Calculations on IrCo<sub>5</sub>Ni in Cmcm with r²SCAN (remark: doubtful) yield a volume per atom of 11.4 A^3/atom. With r²SCAN+SOC, we obtain for In<sub>5</sub>Ga<sub>3</sub>P<sub>8</sub> in C2/m an electronic density of states near the Fermi level (within about 0.4 eV) of 0.429 states/eV per atom. Calculations on NbV<sub>3</sub>CN<sub>3</sub> in P3m1 with r²SCAN yield an electronic density of states near the Fermi level (within about 0.2 eV) of 0.316 states/eV per atom, a degree of spin polarisation around E<sub>F</sub> of 28.47 % and a maximum local spin moment of 1.427 μB. With HSE06, we obtain for LaZnAl<sub>2</sub>Ge in I4mm (remark: doubtful: it includes the strain energy of another functional's geometry) a formation enthalpy of -0.50 eV atom⁻¹.